{"compound": "monoclinic HfO2", "space_group": "P21/c", "system": "Hg on Hf's site, charge -1, spin 1/2, about C1 symmetry, nucleus: Hf with 7 O at 2.01 to 2.32 Å, 4.65 Å from the atom with the most spin", "method": "r²SCAN on HSE06 geometries", "net spin on the atom (in its Voronoi cell) [electrons]": 0.002}